Task: estimate the PBEsol with spin–orbit coupling result for Ta4Sr3O12 (Im-3).
Answer: temperature coefficient of resistance (TCR) at room temperature 0.48 % per K, 77 K resistivity 1.2 μΩ·cm, 300 K resistivity of a 8 nm line along the most conductive of the three axes 32 μΩ·cm, 300 K current-weighted mean free path of conduction electrons 15 nm, Drude lifetime τ_D at room temperature 23 fs and electronic thermal conductivity from the Wiedemann–Franz law at room temperature 48 W/m-K